Computed values

PBEsol on HSE06 geometries gives a complex of a germanium atom occupying an aluminum lattice site and a zirconium atom occupying an aluminum lattice site in 2H-AlN (charge +1, spin 1/2, about Cs symmetry, nucleus: Zr with 5 N at 2.04 to 2.71 Å, part of the defect and with the most spin) (remark: hardly checked against measurements for such a metal; this charge is never the stable one; the orbital term is left out, and may be large; the isotropic part lacks core polarization) a Zr-91 spin-dipolar hyperfine constant A_dip (A∥ = A_iso + 2A_dip) of 18.3 MHz. LAK on r2SCAN geometries gives an O atom (bonded to 2 Ga and 1 Zn; 3.56 Å from the defect) at an O vacancy (charge +2; the missing O was bonded to 2 Ga and 1 Zn; nearest metals Ga at 1.9 Å, Zn at 2.3 Å, Ga at 2.6 Å, Zn at 3.2 Å and Zn at 3.2 Å) in a-InGaZnO (In:Ga:Zn = 1:2:1) (remark: such values missed their lab check; a learned potential made the glass) a ¹⁷O quadrupolar coupling constant C_Q of 4.96 MHz.